Computed values

SiGe5C4 [Cm]; GFN1-xTB (tight binding) (remark: doubtful: it relaxed to a cell whose proportions differ from the given one's by over 8%); calculated VBM–CBM gap 0.00 eV
rock-salt YAs [Fm-3m], neutral As vacancy, 32-atom cell; DFT-PBEsol; DOS within ~0.4 eV of E$_F$ 0.233 states/eV per atom
Mo$_3$NbS$_8$ [P$\bar{6}$m2]; DFT (LDA); DOS within ~0.4 eV of E$_F$ 0.189 states/eV per atom
W$_2$CoNi (110) surface [Pmmm], d$_{slab}$ = 4.3 Å; DFT-PBEsol; electron work function 4.96 eV